Simulation summary

optB86b-vdW predicts that Rh$_{4}$Nb$_{3}$TaLa$_{2}$ [C222] (remark: doubtful: it includes the strain energy of another functional's geometry) has an E$_{form}$ of -0.3 eV/atom.
PET-OMat-S (machine-learned potential) predicts that NiScSi [P$\bar{6}$2m] has an E$_{form}$ of -0.8 eV/atom.
DFT-r2SCAN predicts that Al$_{2}$NiPt [Fm$\bar{3}$m] has an E$_{form}$ of -0.9 eV/atom.
PET-OMat-S (machine-learned potential) predicts that Al$_{3}$Rh$_{4}$Ti [P4/mmm] has an E$_{form}$ of -1.0 eV/atom.
DFT-HSE06 predicts that ZrPdIn [Cmcm] (remark: doubtful: it includes the strain energy of another functional's geometry) has an E$_{form}$ of -0.7 eV/atom.
DFT-r2SCAN predicts that CuRhNb [I4mm] has an E$_{form}$ of -0.3 eV/atom.
vdW-DF-C09 predicts that IrLa$_{2}$Ca$_{2}$ [P4/mmm] has an E$_{form}$ of -0.2 eV/atom.
DFT-PBEsol gives A15 Ta$_{3}$Sb an E$_{form}$ of -0.1 eV/atom.
DFT-HSE06 predicts that ZrLi$_{4}$S$_{4}$ [I$\bar{4}$2m] has an E$_{form}$ of -1.5 eV/atom.
DFT-r2SCAN predicts that Cs2MgC2O6 [R-3m] (remark: doubtful: it relaxed to a cell whose proportions differ from the given one's by over 8%) has an E$_{form}$ of -2.0 eV/atom.
optB86b-vdW predicts that cadmium metastannate [R$\bar{3}$c] (remark: doubtful: it includes the strain energy of another functional's geometry) has an E$_{form}$ of -1.6 eV/atom.
r2SCAN+D3(BJ)-ATM predicts that stannite-type copper cadmium tin selenide has an E$_{form}$ of -0.4 eV/atom.
DFT-PBEsol gives BiLaCaTe [R3m] an E$_{form}$ of -1.3 eV/atom.
r2SCAN+D3(BJ) gives BeCu2GeSe4 [I-4] an E$_{form}$ of -0.4 eV/atom.
DFT (LDA) predicts that Nb$_{3}$Ta$_{2}$TiN$_{6}$ [P3m1] has an E$_{form}$ of -1.9 eV/atom.
PET-MAD-S 1.6 (machine-learned potential) predicts that Ag$_{2}$RbCsBrCl$_{3}$ [Cm] has an E$_{form}$ of -1.4 eV/atom.